DFT results

WC gives YScSb in P4/nmm, No. 129 a D(E) averaged from about 0.4 eV below to about 0.4 eV above EF of 0.890 states/eV per atom.
GGA-PBEsol gives TiW2Ru in Immm, No. 71 a bulk modulus B of 271 GPa.
r2SCAN meta-GGA gives Ga2AlBP4 in Amm2, No. 38 (-3% [010] uniaxial strain) a lattice parameter a of 3.704 Å, a unit-cell parameter b of 7.218 Å, a length of lattice vector c of 10.64 Å, a ρ of 3.514 g/cm^3, an average nearest-neighbour interatomic distance of 2.165 Å and a shortest center-to-vertex distance in the Ga coordination polyhedron of 2.264 Å.
r2SCAN meta-GGA gives Cd3Al2GaSb3Te3 in Cm, No. 8 a CBM effective mass of 0.08 m0.
MS-B86bl predicts that CaCrF6 in R-3, No. 148 (remark: doubtful: it includes the strain energy of another functional's geometry) has an E_form of -2.9 eV per atom.
HSE06+D3(BJ) gives InGa7Se6S2 in P3m1, No. 156 (+2% [11-20] uniaxial strain) a calculated energy band gap of 1.6 eV.
GGA-PBEsol gives La3Zn2 in Immm, No. 71 an average volume per atom of 27 Å^3/atom.
GGA-PBEsol predicts that Ti2HgBr4 in C2/m has an average volume per atom of 28 Å^3/atom.
AM05 gives BaRu2C2 in I4/mmm (on the lattice of BaFe2C2) a lowest q = 0 optical phonon frequency ν_opt (minus sign if imaginary) of 105.3 cm^-1.
r2SCAN+D4 gives SrCdS2O8 in R-3, No. 148 a static dielectric constant ε0 of 9.
HSE06 hybrid DFT predicts that MoAg3 in Pmmm, No. 47 has a lowest q = 0 optical phonon frequency ν_opt (minus sign if imaginary) of 57.12 cm^-1.
GGA-PBEsol predicts that C15 TaV2 (-1% [110] uniaxial strain) has a lowest q = 0 optical phonon frequency ν_opt (minus sign if imaginary) of 155.3 cm^-1.
r2SCAN meta-GGA gives wolframite-type scandium orthotantalate in P2/c, No. 13 (-1% [100] uniaxial strain) (remark: without LO-TO splitting) a highest phonon wavenumber at q = 0 (without LO–TO splitting) of 834 cm^-1.
GGA-PBEsol gives CsNaIn2O2 in Cm, No. 8 a bulk modulus B of 21 GPa.
GGA-PBEsol predicts that Au3Ag2 in C2/m (+2.4% biaxial strain in the (001) plane) (remark: doubtful) has a strain energy of 6.787 meV per atom.
DFT-LDA predicts that CuNb2Sb3 in P-4m2, No. 115 has an E_form of -0.2 eV per atom.